- rhombohedral TiF3 (R-3c): LDA spin moment of Ti 0.50 μB
- corundum-type Ti2O3 (R-3c): rVV10 spin moment of Ti 0.00 μB